Computed values

Pt hopping along Si³⁺-O-Si⁴⁺ at a Si(110)/SiO2 interface, model G (across 18: Si-O-Si 140°) at -0.1% strain
functional: PET-MAD (a learned potential)
reaction energy of the hop: 1.99 eV
migration barrier: 2.71 eV

P hopping along Si⁰-Si²⁺-O at a Si(001)/SiO2 interface, model B (entry 20: Si-Si 2.36 Å, Si-O-Si 142°)
functional: PET-MAD (a learned potential)
reaction energy of the hop: 0.951 eV
migration barrier: 1.60 eV